{"compound": "Pd5Y3(1 1 1) surface", "space_group": "Cmcm, No. 63", "method": "r2SCAN", "work function Φ [eV]": 3.89}
{"compound": "Cu6GaGe(1 1 3) surface", "space_group": "P4/mmm, No. 123", "method": "r2SCAN", "work function Φ [eV]": 4.74}
{"compound": "B4TiW2(1 1 1) surface", "space_group": "Pmma, No. 51", "method": "r2SCAN", "work function Φ [eV]": 4.56}
{"compound": "Ti6ON", "space_group": "P-31c", "system": "(10-11) surface", "method": "r2SCAN", "work function Φ [eV]": 3.22}
{"compound": "CoTe3", "space_group": "P21/c", "system": "(100) surface", "method": "r2SCAN+rVV10", "work function Φ [eV]": 4.94}
{"compound": "sudburyite (palladium antimonide)", "space_group": "P6_3/mmc, No. 194", "system": "(10-11)-oriented surface", "method": "r2SCAN+rVV10", "work function Φ [eV]": 4.77}
{"compound": "La2Ru2Tm3(1 0 -1) surface", "space_group": "C2/c, No. 15", "method": "r2SCAN", "work function Φ [eV]": 2.75}
{"compound": "BaCuSi(0 1 1) surface", "space_group": "Immm, No. 71", "method": "r2SCAN", "work function Φ [eV]": 2.09}